Computed values

## COOH* fragmentation step giving CO* + OH* on an W(110) slab
r2SCAN+rVV10//rev-vdW-DF2 results
remark: not checked against measurements
reaction energy E_rxn, non-interacting separate adsorbates: -1.25 eV

## reaction Rh(acac)* → Rh(CH3C(O)CHC(CH2)O)* + H* on Rh(211), acac: acetylacetonate
rev-vdW-DF2 results
remark: this method puts whole depositions too far uphill
reaction energy E_rxn, non-interacting separate adsorbates: -0.56 eV

## amorphous SiN:H containing 20 at.% hydrogen (modeled as Si44N62H26), reaction Si-H + CH3OH → Si-OCH3 + H2 of one molecule with one Si-H bond, mean over 3 typical bonds
PBE0-D3(BJ) on r2SCAN+rVV10 geometries results
remark: the same calculation in r2SCAN+rVV10 missed its lab check on reaction energies; the glass is a bond-switching model
energy change on reaction (starting from the free gas and the empty glass, by-product lost to the gas phase, negative if energetically favoured): -0.55 eV

## Pt(111) with a terrace F coverage of 3.7 nm⁻², etch step *PtF3 + *F → PtF4(g) (the Pt is an adatom, and takes F from the terrace), 1.07 nm² cell
RPBE//r2SCAN+rVV10 results
remark: not checked against measurements
E_rxn to the adsorbed product state: -0.01 eV
E_rxn to the adsorbed product (lowest-energy configuration found): -0.20 eV

## a-SiO2 (4.1 OH/nm²), reaction O-H* + Hf(OtBu)4 → O-Hf(OtBu)3* + tBuOH (Hf(OtBu)4 = tetrakis(tert-butoxo)hafnium) at a full inhibitor layer of acetic acid (bound by AcOH + OH* → C2H3O2* + H2O; 3.4 per nm²), 1.45 nm² cell
optB88-vdW//r2SCAN+rVV10 results
remark: not checked against measurements; one patch of a glass that a learned potential made; the slab has a lower form
reaction energy from the separated reactants to the adsorbed products: -0.82 eV

## a-MoO3 surface (4.1 OH nm⁻²) representing the native oxide of molybdenum, reaction C3H9OSi* + H2 → C3H10OSi + H* at a full inhibitor layer of (dimethylamino)trimethylsilane (bound by SiMe3(NMe2) + H* → SiC3H9* + C2H7N; 2.7 per nm²), 1.46 nm² cell
HSE06-D3(BJ)//r2SCAN+rVV10 results
remark: r2SCAN+rVV10 missed its lab check on layers' densities and losses; one patch of a glass that a learned potential made
reaction energy from the separated reactants to the adsorbed products: 0.25 eV
E(separated products) − E(separated reactants): 0.96 eV
reaction energy for desorption of the gaseous product: 0.71 eV

## bare molybdenum (110) facet, etch step ClF3(g) → Cl (on 3 Mo) + 3 F (each on 3 Mo) (ClF3 breaking its Cl-F bond), 1.12 nm² cell
RPBE//r2SCAN+rVV10 results
remark: not checked against measurements
ΔE from the separated reactants to the product: -11.05 eV

## clean (0001) surface of ruthenium, reaction HfCp(NMe2)3 → C11H22HfN3* + H* (by C-H scission; HfCp(NMe2)3 = (cyclopentadienyl)tris(dimethylamido)hafnium) at a full inhibitor layer of benzenethiol (bound by PhSH → C6H5* + S* + ½ H2; 1.9 per nm²), 1.57 nm² cell
optB88-vdW//r2SCAN+rVV10 results
remark: not checked against measurements; a product has no bond to the surface, and might desorb; the inhibitors move aside, over an unknown barrier
reaction energy from the separated reactants to the adsorbed products: -0.14 eV